Computed values

monoclinic LiSiVO5 (space group P21/m) by PBE+U => formation energy per atom -2.70 eV per atom